Simulation summary

| Compound | Space group | System | Method | Remark | net spin moment [μB/atom] |
|---|---|---|---|---|---|
| orthorhombic Fe1 Zn2 | Cmcm, No. 63 | (001)-oriented surface, 12.6 Å thin film | hybrid DFT (HSE06) | - | 0.91 |
| BaVS3 (barium vanadium trisulfide) | - | (110)-cut slab, ca. 11 Å thick, outermost sulfur exchanged for oxygen | DFT (r2SCAN) | - | 0.20 |
| tetragonal Ba1 Ge2 Mn2 | I4/mmm, No. 139 | - | hybrid DFT (HSE06) | - | 1.56 |
| VRh2Ga | I4/mmm | (100) surface, 3.9 Å film | hybrid DFT (HSE06) | - | 0.42 |
| tetragonal Ge2 Mn2 Zr1 | I4/mmm, No. 139 | - | DFT (r2SCAN) | - | 0.98 |
| trigonal Co3 Fe2 Ge1 | P-3m1, No. 164 | (10-10)-oriented surface, 13.8 Å thin film | hybrid DFT (HSE06) | - | 1.84 |
| tetragonal Mn1 Se4 Si1 Tl2 | I-42m, No. 121 | (100)-oriented surface, 7.9 Å thin film | HISS | not the ground state | 0.62 |
| cubic Cr1 Cs2 F6 | Fm-3m, No. 225 | (110)-oriented surface, 6.3 Å thin film | HLE16 | - | 0.22 |
| Ba1 Fe2 H6 | - | (10-11)-cut slab, ca. 9 Å thick, in the ordered crystal's own setting, outermost H sites occupied by F | hybrid DFT (HSE06) | - | 0.74 |
| Co1 Sn1 Zn1 | - | (100)-cut slab, ca. 10 Å thick, in the ordered crystal's own setting, outermost Co sites occupied by Fe | hybrid DFT (HSE06) | doubtful: the cells may be in different spin or electronic states, so their differences needn't come from the stated change | 0.65 |
| cubic Al2 Mn1 V1 | F-43m, No. 216 | (110)-oriented surface, 16.6 Å thin film | r2SCAN+rVV10 | doubtful | 0.14 |
| tetragonal Co4 Pt5 Zn1 | P4/mmm, No. 123 | - | WC | - | 0.93 |
| tetragonal Fe2 Ge1 Mn1 N1 | I4/mcm, No. 140 | - | hybrid DFT (HSE06) | doubtful: the run may have ended in a false, metastable or unconverged electronic or spin state | 0.61 |
| V2Cr2GaSe8 | Imm2 | (110) surface, 10.1 Å film | HSEsol | - | 0.69 |
| trigonal Co1 Ni2 Pd1 | P3m1, No. 156 | (11-20)-oriented surface, 7.7 Å thin film | DFT (PBEsol) | - | 0.90 |
| tetragonal CoC4N6 (Co(dca)2) | P4_2/mnm, No. 136 | - | PBEsol+SOC | - | 0.27 |